Calculated properties

Calculations on AsLaNiRhSb (P4/nmm) with r²SCAN yield an Im ε<sub>inter</sub> at ħω = 3 eV of 11 and an Im ε<sub>inter</sub> at ħω = 5 eV of 7.3.
With r²SCAN, we obtain for Er3Rh3Ga8 (Immm) a g(E<sub>F</sub>) of 0.51 per eV per atom.
With r2SCAN shifted to the HSE06 gap, we obtain for NaO<sub>12</sub>P<sub>3</sub>Sn<sub>4</sub> (R3c) an ordinary index n<sub>o</sub> at 589 nm (E ⊥ c) of 1.88 and a n (E ∥ c, λ = 589 nm) of 1.89.
With r2SCAN+rVV10, we obtain for KCeSiS4 (P21/m) an electron effective mass m* of 23.00 m0.
Calculations on In<sub>8</sub>Pd<sub>6</sub>Sc (R-3) with r²SCAN yield a mean net atomic charge of Sc from Bader analysis of 1.64 e, a mean net atomic charge of Pd from Bader analysis of -0.85 e and a mean net atomic charge of In from Bader analysis of 0.43 e.
With r²SCAN, we obtain for Ba2AgSbO6 (I4/m) a B/G of 2.60, a v<sub>l</sub> of 4.99 km s⁻¹, a v<sub>t</sub> of 2.52 km s⁻¹, an average sound velocity of 2.82 km s⁻¹, a characteristic Debye temperature Θ of 344 K and a minimum lattice thermal conductivity of 0.93 W/m·K.
With r2SCAN+rVV10, we obtain for Ir<sub>2</sub>SnTe<sub>6</sub> (C2/m) an intraband plasma frequency of 2.79 eV, a root-mean-square Fermi velocity of 4.50 ×10⁵ m/s, a λ × ρ<sub>0</sub> of 31.5 ×10⁻¹⁶ Ω m², a minimum plasma frequency of 2.02 eV, a maximum plasma frequency of 3.77 eV and a resistivity × MFP along the best axis of 19.2 ×10⁻¹⁶ Ω m².
Calculations on Sc4AuAlC2 (P-6m2) with r²SCAN yield an EFG tensor eigenvalue V<sub>zz</sub> for Al of -6.15 ×10²¹ V/m², an EFG asymmetry parameter η at the Al site of 0.00, a magnitude of e²qQ/h at the Al site of 21.8 MHz, a highest NQR transition frequency for Al of 6.54 MHz, an EFG tensor eigenvalue V<sub>zz</sub> for C of 0.65 ×10²¹ V/m² and an EFG asymmetry parameter η at the C site of 0.00.
Calculations on BaO<sub>6</sub>SnTe (P-31c) with r²SCAN yield a modulus of rigidity of 41.4 GPa, a modulus of elasticity of 108 GPa, a Poisson's ratio of 0.31, a mass density of 5.56 g/cm^3, a bulk modulus of 85.9 GPa and a universal anisotropy factor A<sub>U</sub> of 1.2.
With r²SCAN, we obtain for CaAu10Sn (Pmmm) a formation enthalpy of -0.2 eV per atom.
Calculations on Cl<sub>6</sub>MnPb<sub>2</sub> (P4<sub>2</sub>/mnm) with HSE06 yield a max. abs. magnetic moment per Mn atom (within atomic spheres) of 4.50 μB.
Calculations on AgCuInCl6 (C2) with r²SCAN yield a magnetization of 0.056 T.
Calculations on Pr3IrO7 (Cmcm) with r²SCAN yield a net magnetic moment excluding 4f moments of 0.00 μB per formula unit.
With r²SCAN, we obtain for CeLiS<sub>3</sub>Sr (Pnma) a mean net atomic charge of Li from Bader analysis of 0.86 e, a mean net atomic charge of Sr from Bader analysis of 1.55 e, a mean net atomic charge of Ce from Bader analysis of 1.90 e and a mean net atomic charge of S from Bader analysis of -1.44 e.
With r²SCAN, we obtain for AlHf<sub>3</sub>Sc<sub>2</sub> (Cmmm) a mean atomic volume of 21 Å^3/atom.
Calculations on NaMnHfS3 (P21/m) with r²SCAN yield a magnetization M of 0.0 μ_B/atom.
With r²SCAN, we obtain for the 121Sb Mössbauer spectrum of Li3HoSb2 (P-3m1) an isomer shift at Sb nuclei (InSb standard) of 1.76 mm/s, an e²qQ for Sb of -0.23 mm/s, an EFG tensor eigenvalue V<sub>zz</sub> for Sb of 0.53 ×10²¹ V/m² and an EFG asymmetry parameter η at the Sb site of 0.00.
Calculations on CaMg3Zn3 (P63/m) with r²SCAN yield a formation enthalpy of -0.1 eV per atom.
With r2SCAN+rVV10, we obtain for CeSb<sub>2</sub>Se<sub>6</sub>Tl<sub>2</sub> (C2/m) an antimony 5s occupation number per atom of 1.9, an occupied Sb 5s band centre relative to the VBM of -7.99 eV, an antimony 5p occupation number per atom of 2.4, a selenium 4p occupation number per atom of 4.5 and an occupied Se 4p band centre relative to the VBM of -2.18 eV.
With r2SCAN+rVV10, we obtain for CaIn<sub>5</sub>S<sub>8</sub> (F-43m) a B<sub>0</sub> of 63 GPa.
With r²SCAN, we obtain for FeRhPt (Cmcm) a ⟨V<sub>Bader</sub>⟩(Fe) of 10.2 Å^3, a ⟨V<sub>Bader</sub>⟩(Rh) of 15.4 Å^3 and a ⟨V<sub>Bader</sub>⟩(Pt) of 16.5 Å^3.
Calculations on NaLi2IrCl6 (R3) with r²SCAN yield an electron effective mass m* of 5.20 m0.
Calculations on V3OF11 (P21) with r2SCAN+U+rVV10 yield a theoretical E<sub>gap</sub> of 2.1 eV.
With r²SCAN, we obtain for Al<sub>2</sub>Ca<sub>3</sub>Pt<sub>7</sub> (R-3m) an Im ε<sub>inter</sub> at ħω = 3 eV of 9.7 and an Im ε<sub>inter</sub> at ħω = 5 eV of 4.9.